Simulation summary

* Gd3In5O12 in P-3m1: r2SCAN meta-GGA crystallographic density Dx 7.16 g/cc, energy above the lowest-energy combination of other phases 122 meV/atom, cohesive energy of the solid 5.34 eV/atom
* Mg6Sc7Ti5S24 (magnesium scandium titanium sulfide) in P-3m1: r2SCAN meta-GGA crystallographic density Dx 2.79 g/cc, energy above the lowest-energy combination of other phases 30 meV/atom, cohesive energy of the solid 5.02 eV/atom, D(EF) 0.19 per eV per atom
* ZnNiZrO5 (zinc nickel zirconium oxide) in P4/nmm: r2SCAN+U crystallographic density Dx 4.51 g/cc, energy above the lowest-energy combination of other phases 390 meV/atom
* TiCu3Au2 intermetallic in P-1: r2SCAN meta-GGA crystallographic density Dx 12.25 g/cc, energy above the lowest-energy combination of other phases 69 meV/atom, cohesive energy of the solid 4.04 eV/atom, D(EF) 0.35 per eV per atom
* Fe3S4 (iron sulfide) in Aem2: r2SCAN+rVV10 crystallographic density Dx 4.33 g/cc, cohesive energy of the solid 4.34 eV/atom, D(EF) 0.136 per eV per atom; vs experiment: Fe3S4 (greigite, spinel, Fd-3m): density 4.05 g/cm³ (approximate value)
* Ga2TaO5 (gallium tantalum oxide) in Pna21: r2SCAN meta-GGA crystallographic density Dx 7.05 g/cc, energy above the lowest-energy combination of other phases 28 meV/atom, cohesive energy of the solid 5.91 eV/atom
* YCo3Si (yttrium cobalt silicide) in P4/nmm: r2SCAN meta-GGA crystallographic density Dx 6.71 g/cc, energy above the lowest-energy combination of other phases 14 meV/atom, cohesive energy of the solid 5.01 eV/atom, D(EF) 0.51 per eV per atom
* LaAuS (lanthanum gold sulfide) in Pnma: r2SCAN+rVV10 crystallographic density Dx 8.00 g/cc, energy above the lowest-energy combination of other phases 184 meV/atom, cohesive energy of the solid 5.27 eV/atom
* Sr3SnOS4 in Cm: r2SCAN meta-GGA crystallographic density Dx 3.86 g/cc, energy above the lowest-energy combination of other phases 95 meV/atom, cohesive energy of the solid 4.54 eV/atom
* Ba2CuO5B in P21: r2SCAN meta-GGA crystallographic density Dx 5.09 g/cc, energy above the lowest-energy combination of other phases 41 meV/atom, cohesive energy of the solid 5.52 eV/atom
* YIrC2 (yttrium iridium carbide) in Amm2: r2SCAN meta-GGA crystallographic density Dx 9.34 g/cc, cohesive energy of the solid 7.00 eV/atom, D(EF) 0.23 per eV per atom
* BaY2TiO6 (barium yttrium titanium oxide) in Pnma: r2SCAN meta-GGA crystallographic density Dx 4.98 g/cc, energy above the lowest-energy combination of other phases 51 meV/atom, cohesive energy of the solid 6.79 eV/atom
* PaSn in Immm: r2SCAN+rVV10 crystallographic density Dx 9.62 g/cc, energy above the lowest-energy combination of other phases 257 meV/atom, cohesive energy of the solid 5.22 eV/atom, D(EF) 1.17 per eV per atom
* Al2SnO5 in P-1: r2SCAN+rVV10 crystallographic density Dx 4.89 g/cc, energy above the lowest-energy combination of other phases 96 meV/atom, cohesive energy of the solid 5.89 eV/atom
* Ba2Mn2O5 in Ama2: r2SCAN meta-GGA crystallographic density Dx 5.91 g/cc, energy above the lowest-energy combination of other phases -21 meV/atom, cohesive energy of the solid 5.34 eV/atom
* BeAl2Sn2N4 (beryllium aluminum tin nitride) in Pmn21: r2SCAN+rVV10 crystallographic density Dx 5.07 g/cc, energy above the lowest-energy combination of other phases 56 meV/atom, cohesive energy of the solid 5.10 eV/atom, D(EF) 0.05 per eV per atom
* Zn2TeSe in P-4m2: r2SCAN+rVV10 crystallographic density Dx 5.54 g/cc, energy above the lowest-energy combination of other phases 25 meV/atom, cohesive energy of the solid 2.78 eV/atom
* RbAuBr3 (rubidium gold bromide) in C2/m: r2SCAN+rVV10 crystallographic density Dx 5.35 g/cc, energy above the lowest-energy combination of other phases -6 meV/atom, cohesive energy of the solid 2.78 eV/atom
* CrO5P in P42/mbc: r2SCAN+U crystallographic density Dx 3.14 g/cc, energy above the lowest-energy combination of other phases 45 meV/atom
* YBiIrO5 (yttrium bismuth iridium oxide) in P-1: HSE06+D3 crystallographic density Dx 9.33 g/cc
* Pd5C3Bi in C2: r2SCAN+rVV10 crystallographic density Dx 10.30 g/cc, energy above the lowest-energy combination of other phases 31 meV/atom, cohesive energy of the solid 5.43 eV/atom, D(EF) 0.39 per eV per atom
* Ti3Al in P63/mmc: r2SCAN meta-GGA crystallographic density Dx 4.28 g/cc, energy above the lowest-energy combination of other phases -41 meV/atom, cohesive energy of the solid 4.71 eV/atom, D(EF) 0.53 per eV per atom; vs experiment: density 4.2 g/cm³
* CuAl3O6 (copper aluminum oxide) in Pna21: r2SCAN meta-GGA crystallographic density Dx 4.34 g/cc, energy above the lowest-energy combination of other phases 63 meV/atom, cohesive energy of the solid 5.75 eV/atom
* ScV2Ge (scandium vanadium germanide) in Pmmm: r2SCAN meta-GGA crystallographic density Dx 5.55 g/cc, energy above the lowest-energy combination of other phases 54 meV/atom, cohesive energy of the solid 4.79 eV/atom, D(EF) 0.76 per eV per atom
* Fe2Ca3B4C4AsP in Aea2: DFT (PBEsol) crystallographic density Dx 3.94 g/cc, energy above the lowest-energy combination of other phases 74 meV/atom, D(EF) 0.20 per eV per atom
* Sr2TaMoO6 (strontium tantalum molybdenum oxide) in I4/m: r2SCAN meta-GGA crystallographic density Dx 6.99 g/cc, energy above the lowest-energy combination of other phases 9 meV/atom, cohesive energy of the solid 6.40 eV/atom
* Sc6Ir2B (scandium iridium boride) in P21/c: r2SCAN meta-GGA crystallographic density Dx 6.49 g/cc, energy above the lowest-energy combination of other phases 70 meV/atom, cohesive energy of the solid 5.66 eV/atom, D(EF) 0.74 per eV per atom
* ScInSb2 in P63/mmc: r2SCAN+rVV10 crystallographic density Dx 6.17 g/cc, energy above the lowest-energy combination of other phases 254 meV/atom, cohesive energy of the solid 3.52 eV/atom, D(EF) 0.55 per eV per atom
* Zn3Sb2P4 in P2: r2SCAN+rVV10 crystallographic density Dx 4.50 g/cc, energy above the lowest-energy combination of other phases 48 meV/atom, cohesive energy of the solid 2.94 eV/atom
* GaZn2SbN4 in Pmn21: r2SCAN+rVV10 crystallographic density Dx 6.37 g/cc, energy above the lowest-energy combination of other phases 8 meV/atom, cohesive energy of the solid 3.76 eV/atom
* Mg3Ni2Mn3O8 (magnesium nickel manganese oxide) in C222: r2SCAN+U crystallographic density Dx 5.07 g/cc, energy above the lowest-energy combination of other phases 33 meV/atom
* Mg2SiO4 in P1: r2SCAN meta-GGA crystallographic density Dx 2.64 g/cc, energy above the lowest-energy combination of other phases 249 meV/atom, cohesive energy of the solid 5.61 eV/atom; vs experiment: Mg2SiO4 (Pnma): density 3.2 g/cm³ (theoretical density)